Computed values

With PBEsol+D3(BJ)+SOC, we obtain for ordered Cd0.5Hg0.5ZnPBr0.5Cl0.5 in Cm, #8 (remark: doubtful: it includes the strain energy of another functional's geometry) a heat of formation of -0.34 eV per atom.
With WC, we obtain for a neutral missing Si atom (site 12 of 15) in ordered Ge0.0625Si0.9375 in Cm, #8 (48-atom cell) (remark: doubtful: the moment doesn't fit the electron count, so bands are partly filled on this k-mesh) a calculated E_gap (HOMO-LUMO) of 0.000 eV.
With PBE, we obtain for the (100) As1 In3 P2 surface in I-4m2, #119 (4.3 Å film) an E_vac − E_CBM of 3.60 eV.
Calculations on a neutral missing Te atom (site 5 of 6) in Bi1 Sb3 Te6 in Cm, #8 (30-atom cell, from the pure elements) with LDA (remark: doubtful: it includes the strain energy of another functional's geometry) yield a formation enthalpy of 1.60 eV.